| formula | space group | case | functional | remark | result |
|---|---|---|---|---|---|
| MgCu2-type terbium dialuminide | - | (111) surface plane, a half-occupied layer of Tb termination above Al | r²SCAN | - | work function φ 3.51 eV |
| orthorhombic BaHgSe₂ | Pmc2₁ | Hg antisite on the Ba site, position 2a, x/a = 0, y/b = 0.39, z/c = 0.32 | r2SCAN+rVV10 with HSE06 band edges | - | unpaired-electron count n_unp at a net charge of +2 0.00; unpaired-electron count n_unp at a net charge of 0 0.00; unpaired-electron count n_unp at a net charge of -1 1; unpaired-electron count n_unp at a net charge of -2 0.00 |
| spinel trisilicon tetranitride | - | Si antisite on the N site | HSE06 | - | E_CBM - E(0/-) 1.27 eV |
| Mg3WO6 | R-3 | (11-20) surface, ending in half a plane of Mg over O | r²SCAN | - | surface energy γ 1.24 J/m² |
| MnPd0.75Ni0.25 | P4/mmm | random alloy | r²SCAN | - | site-averaged size of the atomic-sphere spin moment on manganese 4.00 μB |
| CoSn-type RhPb | - | (101̄1) surface plane, Pb termination above RhPb and, on the other side, 2 Rh termination above Pb | r²SCAN | - | average surface energy of the two slab faces 1.11 J/m²; mean surface stress (fxx + fyy)/2 (tension positive) 0.9 N/m |
| tetragonal ordered Mg₀.₂Hg₀.₈Se | I4̄m2 | (001) surface plane, a half-occupied layer of Hg termination above Se, Hg, Se, Hg, Se and Hg and, on the other side, a half-occupied layer of Hg termination above Se and Mg | r2SCAN+rVV10 | - | average surface energy of the two slab faces 0.27 J/m²; mean surface stress (fxx + fyy)/2 (tension positive) 0.2 N/m |
| rhombohedral antimony(III) iodide | R3̄ | Te incorporated on the Sb sublattice | r2SCAN+rVV10 with HSE06 band edges | - | unpaired-electron count n_unp at a net charge of +1 0.00; unpaired-electron count n_unp at a net charge of 0 1; unpaired-electron count n_unp at a net charge of -1 0.00 |
| D019 Mn₃Ga | - | (101̄0) surface plane, MnGa termination above 2 Mn | r²SCAN | - | magnetic moment within the atomic spheres of the uppermost Mn atoms 4.11 μB |
| tetragonal strontium titanium trioxide | - | interstitial Li diffusion, 1+ charge state | HSE06 | this method missed its lab check | 3D migration barrier 0.82 eV |
| trigonal dysprosium sesquioxide | P3̄m1 | native Dy interstitial | HSE06 | 4f levels left out | acceptor ionization energy (0/-) 5.65 eV; E_CBM - E(0/-) 0.10 eV |
| Ca5(BO3)3F | Cm | Ca vacancy, site 4b at 0.11 0.38 0.29, in the growth that favours it most | r2SCAN with HSE06 band edges | - | energy of defect formation with the Fermi level at the gap centre 0.24 eV |